First-principles data

At the r2SCAN level, Ca2MgAu3 (R-3m, No. 166) shows a formation energy from the elements of -0.66 eV atom⁻¹.
According to PBEsol, CoIrGa (P4/mmm, No. 123) has a formation energy from the elements of -0.17 eV atom⁻¹.
At the r²SCAN+rVV10 level, NaCuSiS3 (P21, No. 4) shows a formation energy from the elements of -0.83 eV atom⁻¹.
At the r2SCAN level, Lu2BeB2C2 (Cmmm, No. 65) shows a formation energy from the elements of -0.52 eV atom⁻¹.
According to r2SCAN, Mn3SiN4 (P21, No. 4) has a formation energy from the elements of -0.72 eV atom⁻¹.
At the r²SCAN+rVV10 level, ZnCN2 (Fdd2, No. 43) shows a formation energy from the elements of -0.13 eV atom⁻¹.
According to r2SCAN, Ca2Au4CdSn (Amm2, No. 38) has a formation energy from the elements of -0.60 eV atom⁻¹.
According to r²SCAN+U, VO (P63/mmc, No. 194) has a formation energy from the elements of -2.10 eV atom⁻¹. In experiments on VO (Fm-3m), the formation enthalpy is -426.38 kJ/mol.